{"formula": "isolated Sc⁰–Nb⁰ atom pair", "case": "most stable electronic state found, E = 0 for the dissociated atoms", "xc": "scalar-relativistic MP2", "remark": "not checked against measurements; far from CCSD(T), as second order isn't enough", "interaction energy at a separation of 1.4 Å [eV]": 14.66, "interaction energy at a separation of 1.5 Å [eV]": 7.259, "interaction energy at a separation of 1.6 Å [eV]": 2.789}
{"formula": "an isolated pair of neutral Ti and Mo atoms", "case": "lowest electronic state found, relative to the separate atoms", "xc": "scalar-relativistic Hartree-Fock", "remark": "not checked against measurements", "interaction energy at a separation of 1.2 Å [eV]": 43.65, "interaction energy at a separation of 1.3 Å [eV]": 28.06, "interaction energy at a separation of 1.4 Å [eV]": 18.18, "interaction energy at a separation of 1.5 Å [eV]": 12.40, "interaction energy at a separation of 1.6 Å [eV]": 8.764, "interaction energy at a separation of 1.8 Å [eV]": 5.205}
{"formula": "isolated Co⁰–Cu⁰ atom pair", "case": "most stable electronic state found, E = 0 for the dissociated atoms", "xc": "scalar-relativistic ωB97M-V", "remark": "not checked against measurements", "interaction energy at a separation of 0.25 Å [eV]": 8298.5, "interaction energy at a separation of 0.3 Å [eV]": 5369.5, "interaction energy at a separation of 0.35 Å [eV]": 3671.6, "interaction energy at a separation of 0.4 Å [eV]": 2529.8, "interaction energy at a separation of 0.45 Å [eV]": 1728.0, "interaction energy at a separation of 0.5 Å [eV]": 1206.7}
{"formula": "an isolated pair of neutral He and Ga atoms", "case": "lowest electronic state found, relative to the separate atoms", "xc": "scalar-relativistic Hartree-Fock", "remark": "not checked against measurements", "interaction energy at a separation of 2.2 Å [eV]": 0.331, "interaction energy at a separation of 2.4 Å [eV]": 0.188, "interaction energy at a separation of 2.6 Å [eV]": 0.105, "interaction energy at a separation of 2.8 Å [eV]": 0.058}
{"formula": "isolated Na⁰–Zr⁰ atom pair", "case": "most stable electronic state found, E = 0 for the dissociated atoms", "xc": "scalar-relativistic MP2", "remark": "not checked against measurements", "interaction energy at a separation of 0.3 Å [eV]": 3396.3, "interaction energy at a separation of 0.35 Å [eV]": 2317.7, "interaction energy at a separation of 0.4 Å [eV]": 1650.5, "interaction energy at a separation of 0.45 Å [eV]": 1215.8, "interaction energy at a separation of 0.5 Å [eV]": 911.1, "interaction energy at a separation of 0.6 Å [eV]": 511.8}
{"formula": "isolated Ne⁰–Ir⁰ atom pair", "case": "most stable electronic state found, E = 0 for the dissociated atoms", "xc": "scalar-relativistic Hartree-Fock", "remark": "not checked against measurements", "interaction energy at a separation of 0.25 Å [eV]": 7371.2, "interaction energy at a separation of 0.3 Å [eV]": 4714.3, "interaction energy at a separation of 0.35 Å [eV]": 3146.8, "interaction energy at a separation of 0.4 Å [eV]": 2188.6, "interaction energy at a separation of 0.45 Å [eV]": 1567.2, "interaction energy at a separation of 0.5 Å [eV]": 1139.8}
{"formula": "an isolated pair of neutral Ag and I atoms", "case": "lowest electronic state found, relative to the separate atoms", "xc": "scalar-relativistic LDA", "remark": "not checked against measurements", "interaction energy at a separation of 0.8 Å [eV]": 691.0, "interaction energy at a separation of 0.9 Å [eV]": 439.4, "interaction energy at a separation of 1 Å [eV]": 277.7, "interaction energy at a separation of 1.1 Å [eV]": 174.7, "interaction energy at a separation of 1.2 Å [eV]": 110.0, "interaction energy at a separation of 1.3 Å [eV]": 69.47}
{"formula": "isolated Be⁰–Pt⁰ atom pair", "case": "most stable electronic state found, E = 0 for the dissociated atoms", "xc": "scalar-relativistic PBE0", "remark": "not checked against measurements", "interaction energy at a separation of 0.45 Å [eV]": 683.4, "interaction energy at a separation of 0.5 Å [eV]": 499.1, "interaction energy at a separation of 0.6 Å [eV]": 281.1}
{"formula": "isolated He⁰–Te⁰ atom pair", "case": "most stable electronic state found, E = 0 for the dissociated atoms", "xc": "scalar-relativistic ωB97M-V", "remark": "not checked against measurements", "interaction energy at a separation of 1.4 Å [eV]": 4.061, "interaction energy at a separation of 1.5 Å [eV]": 2.896, "interaction energy at a separation of 1.6 Å [eV]": 2.184, "interaction energy at a separation of 1.8 Å [eV]": 1.490, "interaction energy at a separation of 2 Å [eV]": 1.151, "interaction energy at a separation of 2.2 Å [eV]": 0.615}
{"formula": "isolated F⁰–Tl⁰ atom pair", "case": "most stable electronic state found, E = 0 for the dissociated atoms", "xc": "scalar-relativistic LDA", "remark": "not checked against measurements; lacks spin-orbit coupling, which matters here", "interaction energy at a separation of 1.5 Å [eV]": 1.220, "interaction energy at a separation of 1.6 Å [eV]": -2.162, "interaction energy at a separation of 1.8 Å [eV]": -5.357}
{"formula": "isolated Y⁰–Cd⁰ atom pair", "case": "most stable electronic state found, E = 0 for the dissociated atoms", "xc": "scalar-relativistic Hartree-Fock", "remark": "not checked against measurements", "interaction energy at a separation of 1.3 Å [eV]": 64.91, "interaction energy at a separation of 1.4 Å [eV]": 45.26, "interaction energy at a separation of 1.5 Å [eV]": 32.03, "interaction energy at a separation of 1.6 Å [eV]": 22.92, "interaction energy at a separation of 1.8 Å [eV]": 12.14, "interaction energy at a separation of 2 Å [eV]": 6.617}
{"formula": "isolated Ne⁰–Si⁰ atom pair", "case": "most stable electronic state found, E = 0 for the dissociated atoms", "xc": "scalar-relativistic MP2", "remark": "not checked against measurements", "interaction energy at a separation of 1.4 Å [eV]": 5.225, "interaction energy at a separation of 1.5 Å [eV]": 3.625, "interaction energy at a separation of 1.6 Å [eV]": 2.570, "interaction energy at a separation of 1.8 Å [eV]": 1.339, "interaction energy at a separation of 2 Å [eV]": 0.701, "interaction energy at a separation of 2.2 Å [eV]": 0.354}
{"formula": "isolated Ti⁰–Fe⁰ atom pair", "case": "most stable electronic state found, E = 0 for the dissociated atoms", "xc": "scalar-relativistic r²SCAN", "remark": "not checked against measurements; r2SCAN's free Ti atom has a configuration that isn't the lowest in CCSD(T)", "interaction energy at a separation of 1.4 Å [eV]": -0.181, "interaction energy at a separation of 1.5 Å [eV]": -2.014}
{"formula": "an isolated pair of neutral In and Cs atoms", "case": "lowest electronic state found, relative to the separate atoms", "xc": "scalar-relativistic ωB97M-V", "remark": "not checked against measurements", "interaction energy at a separation of 0.8 Å [eV]": 762.8, "interaction energy at a separation of 0.9 Å [eV]": 485.4, "interaction energy at a separation of 1 Å [eV]": 309.8, "interaction energy at a separation of 1.1 Å [eV]": 201.4, "interaction energy at a separation of 1.2 Å [eV]": 134.4, "interaction energy at a separation of 1.3 Å [eV]": 91.93}
{"formula": "isolated Tc⁰–Pd⁰ atom pair", "case": "most stable electronic state found, E = 0 for the dissociated atoms", "xc": "scalar-relativistic ωB97M-V", "remark": "not checked against measurements", "interaction energy at a separation of 1.3 Å [eV]": 45.14, "interaction energy at a separation of 1.4 Å [eV]": 27.82, "interaction energy at a separation of 1.5 Å [eV]": 17.31, "interaction energy at a separation of 1.6 Å [eV]": 10.80, "interaction energy at a separation of 1.8 Å [eV]": 3.375, "interaction energy at a separation of 2 Å [eV]": -0.118}
{"formula": "isolated Zn⁰–Ag⁰ atom pair", "case": "most stable electronic state found, E = 0 for the dissociated atoms", "xc": "scalar-relativistic PBE0", "remark": "not checked against measurements", "interaction energy at a separation of 1.3 Å [eV]": 40.41, "interaction energy at a separation of 1.4 Å [eV]": 25.54, "interaction energy at a separation of 1.5 Å [eV]": 16.09, "interaction energy at a separation of 1.6 Å [eV]": 10.03, "interaction energy at a separation of 1.8 Å [eV]": 3.612, "interaction energy at a separation of 2 Å [eV]": 0.969}